{"formula": "GeTiO4", "sg": "Cmmm, no. 65", "xc": "rigid-ion Morse (force field)", "shear modulus (Hill average) [GPa]": 146.4, "Young's modulus (Hill average) [GPa]": 368.2, "Poisson's ratio (Hill average)": 0.257, "longitudinal speed of sound in a polycrystal [km/s]": 9.331, "transverse speed of sound in a polycrystal [km/s]": 5.335, "elastic Debye temperature [K]": 821.2}
{"formula": "BaCo4In2Ge4", "sg": "I-42m, no. 121", "xc": "PBE", "formation energy [eV/atom]": -0.26}
{"formula": "TiAl", "sg": "P-6m2", "xc": "LDA", "density of states within about 0.2 eV of the Fermi level [states/eV per atom]": 1.206, "mean Fermi velocity [10⁵ m/s]": 3.017}
{"formula": "NaAsSe2", "sg": "R-3m", "xc": "PBEsol", "remark": "without LO-TO splitting", "highest zone-center phonon [cm-1]": 227}
{"formula": "CrReO6", "sg": "P4mm, no. 99", "xc": "PET-OMAD-S (machine-learned potential)", "volume [Å³/atom]": 12.7}
{"formula": "GeSSe", "sg": "P3m1, no. 156", "xc": "LDA", "formation energy [eV/atom]": -0.24}
{"formula": "Ca2InTaO6", "sg": "I4/m, no. 87", "case": "in the Sr2InTaO6 lattice", "xc": "PBEsol", "remark": "doubtful", "electron effective mass [m_e]": 0.40}
{"formula": "TlBiCr2O6", "sg": "Pmm2", "xc": "r2SCAN", "density of states within about 0.2 eV of the Fermi level [states/eV per atom]": 0.338, "spin polarisation near the Fermi level [%]": 100, "largest spin moment on one atom [μB]": 2.165}